Calculated properties

When the Mn_Ga-F_i complex in wurtzite GaN (P63mc, no. 186) (charge -1, spin 2, about Cs symmetry, nucleus: Ga with 4 N at 1.94 to 1.95 Å, 3.19 Å from the atom with the most spin, mean of 2 alike) is calculated with DD-PBE0 on HSE06 geometries (remark: the isotropic part lacks core polarization), the isotropic hf interaction constant a of ⁶⁹Ga is 17.3 MHz and the ⁶⁹Ga anisotropic hyperfine parameter b (A∥ = a + 2b) is 1.08 MHz.